With the study of adsorption in HSE06+D4 (starting from r2SCAN's structures), we obtain for the (0001) surface of trigonal CoNi2Si6 (space group #164) an E_ads(H) from HSE06+D4 of -0.01 eV, an E_ads(S) from HSE06+D4 of -0.90 eV and a HSE06+D4 adsorption energy difference (H minus S) of 0.89 eV.
Calculations on the (01-12) surface of Cr2O3 (space group R-3c) with the study of adsorption in HSE06+D4 (starting from r2SCAN's structures) yield an E_ads(H) from HSE06+D4 of -0.16 eV.
With the study of adsorption in HSE06+D4 (starting from r2SCAN's structures), we obtain for the (0001) surface of trigonal C2Hf3P2 (space group #164) an E_ads(H) from HSE06+D4 of -0.46 eV.
With the study of adsorption in HSE06+D4 (starting from r2SCAN's structures), we obtain for the (01-11) surface of trigonal AlGaNi2Si (space group #156) an E_ads(H) from HSE06+D4 of -0.39 eV.